compound  space group  functional  result
VMoO5  Cc, #9  r²SCAN+U  bulk modulus B 38 GPa
ScMoF6  Fm-3m, #225  r2SCAN  shear modulus μ 39 GPa; elastic modulus 104 GPa
Li3SbS4  Pmn21, #31  r²SCANh  formation energy per atom -1.02 eV per atom
Ca2PtGeP4  P2/m, #10  r2SCAN  computed energy gap 0.00 eV